DFT results

| Formula | Symmetry | System | Theory | Remark | Result |
|---|---|---|---|---|---|
| Hf₃Nb₅Ru₄ | I4/mmm | [001] axis strained uniaxially by -2% | r2SCAN+D3(BJ)-ATM+SOC | - | mean atomic volume 17.0 Å^3/atom |
| La₂PdCuZn₄ | Amm2 | - | r2SCAN | - | unit-cell edge length a 7.241 angstrom; lattice constant b 4.350 angstrom; unit cell dimension c 9.889 angstrom; D_calc 7.561 g/cm3; average nearest-neighbor distance 2.671 angstrom |
| Ca₂In₂S₅ | P3̄m1 | under biaxial strain of -0.8% in the (0001) plane | PET-MAD-S 1.6+D3(BJ) (machine-learned potential) | - | strain energy Es 1.005 meV atom⁻¹; half-trace of the in-plane stress tensor (compression negative) -0.819 GPa |
| AgCu₆Ge | P6̄m2 | - | HISS | - | computed band gap 0.00 eV |
| HfTi₃Si₂C₆ | P3m1 | - | PET-OMat-S (machine-learned potential) | - | bulk modulus B 164 GPa |
| ScSnIO6 | P312 | +1.2% biaxial strain in the (0001) plane | PBEsol | - | strain energy Es 2.931 meV atom⁻¹; half-trace of the in-plane stress tensor (compression negative) 2.775 GPa |
| In₂Al₂N₃As | Cmm2 | - | MACE-MPA-0 (machine-learned potential) | without LO-TO splitting | highest Γ-point phonon frequency 573 cm⁻¹ |
| HfSnO₄ | Pmmm | - | r2SCAN0 | - | computed minimum direct band gap 5.003 eV |